Simulation summary

HSE06 ΔSCF on r2SCAN geometries predicts that a Ga atom (neighbours O at 1.95, 1.96, 1.97, 2.11 and 2.13 Å; H at 1.61 Å; nearest metal Zn at 2.77 Å; 1.61 Å from the defect) at interstitial H (charge -1; as H on metal; nearest metals Ga at 1.6 Å, In at 2.6 Å, Ga at 2.7 Å, Zn at 2.7 Å and Ga at 2.8 Å) in amorphous In-Ga-Zn oxide (In:Ga:Zn = 2:1:1) (remark: not checked against measurements; a learned potential made the glass; usually not the lowest form at this charge; without the cell's charged background, about 0.2 eV higher per unit of positive charge) has a Ga 2p BE shift vs. mean Ga BE of the defect-free film of -0.88 eV.

r2SCAN ΔSCF predicts that a Ga atom (neighbours O at 1.78, 1.82, 1.89 and 1.94 Å; nearest metal Ga at 2.66 Å; 3.71 Å from the defect) at an O vacancy (charge +2; the missing O was bonded to 2 In and 2 Ga; nearest metals Ga at 1.7 Å, Ga at 2.2 Å, In at 2.5 Å, In at 2.9 Å and Ga at 3.1 Å) in amorphous In-Ga oxide (In:Ga = 1:5) (remark: not checked against measurements; a learned potential made the glass; includes a lasting rearrangement of the glass; without the cell's charged background, about 0.2 eV higher per unit of positive charge) has a Ga 2p BE shift vs. mean Ga BE of the defect-free film of 0.61 eV.